First-principles data

Q: What does RPBE on rescaled rev-vdW-DF2 geometries give for Ni/Si-terminated NiSi(010) with one Ni atom 1.6 Å below the surface replaced by Nb (cell edges b₀ < a₀ < c₀) (remark: the same calculation in rev-vdW-DF2 missed its lab check on pure metals; metastable, as a structure with a displaced host atom lies lower)?
A: The substitution energy of Nb for Ni relative to solid Nb and ferromagnetic bulk Ni is 0.78 eV and the segregation energy ΔE_seg referenced to a like site 5.0 Å beneath the surface (negative values favour this site) is -1.04 eV.

Q: What does HISS give for an aluminum substitutional on silicon (Al(Si)) in zircon (ZrSiO4) (μ_tot(q = 0) = 1 μB, μ_tot(q = -1) = 0 μB) (remark: the same atoms are lower as another defect; such values missed their lab check)?
A: The vertical optical emission energy, conduction band to defect, charge 0 before capture is 4.63 eV and the optical ionization energy (vertical) for hole detrapping from charge 0 is 2.79 eV.

Q: What does PBEsol on HSE06 geometries give for the arsenic–cadmium complex (As(N)–Cd(Ga)) in wurtzite GaN [P63mc] (charge 0, spin 1/2, about Cs symmetry, nucleus: Ga with 4 N at 1.93 to 1.95 Å, 4.93 Å from the atom with the most spin, mean of 2 alike) (remark: the isotropic part lacks core polarization)?
A: The ⁶⁹Ga isotropic hyperfine coupling is 19.2 MHz and the ⁶⁹Ga anisotropic hyperfine parameter b (A∥ = a + 2b) is 2.62 MHz.

Task: estimate the HSE06-D3(BJ) result for the band of the antisymmetric C-H stretch of CH3 bonded to Si (6 modes per cell) at the reacting site after the step O-H* + SiMe3(NMe2) → O-SiMe3* + HNMe2 on α-cristobalite SiO2(101) with 4.9 single silanols per nm² (1.6 nm² cell) (remark: the product may have lower forms).
Answer: average length of the bonds undergoing the stretching vibration 1.093 angstrom

Task: estimate the DFT-r2SCAN result for an O atom (bonded to 3 Ga at 1.84 to 1.95 Å) in amorphous Ga-Zn oxide (Ga:Zn = 5:1) (defect-free, quenched sample 5) (remark: such values missed their lab check; a learned potential made the glass).
Answer: ¹⁷O C_Q 6.05 MHz and quadrupolar asymmetry 0.35

Q: What does r2SCAN ΔSCF on r2SCAN+rVV10 geometries give for a C atom (bonded to 3 H and N; C-N 1.46 Å) of intact adsorbed Zr(NMe2)4 on clean monoclinic HfO2(-111) surface (adsorbed at an areal density of 0.76/nm²) (remark: not checked against measurements)?
A: The C 1s XPS binding-energy shift referenced to the 8-atom mean for C bonded to 3 H and N in gaseous Zr[N(CH3)2]4 is -0.03 eV, the initial-state part of the C 1s shift (relative to C bonded to 3 H and N in gaseous Zr(NMe2)4, a mean over 8 such atoms) is 1.34 eV and the final-state (screening) component of the C 1s core-level shift relative to C bonded to 3 H and one N neighbour in gaseous tetrakis(dimethylamido)zirconium, averaged over 8 such atoms is -1.37 eV.

Task: estimate the DFT-HSE06 result for a tantalum substitutional on hafnium (Ta(Hf)) in HfZrO4 [Pc] (μ_tot(q = 0) = 1 μB, μ_tot(q = -1) = 2 μB).
Answer: configuration coordinate displacement ΔQ for the 0/-1 transition 1.45 amu^½ Å and maximum displacement of any atom between the q = 0 and q = -1 geometries 0.15 angstrom

Q: What does rev-vdW-DF2 on r2SCAN+rVV10 geometries give for the reaction Si-O + HCl → Si-Cl + H-O of one molecule with one Si-O bond in Hf2Si2O5N2 with an amorphous structure (lowest value found among bonds of this type) (remark: the same calculation in r2SCAN+rVV10 missed its lab check on reaction energies; a learned potential made the glass; the search is unsure in glasses with a metal; the attacked bond doesn't fully break)?
A: The energy of the product minus that of the free molecule plus the empty glass is -0.07 eV.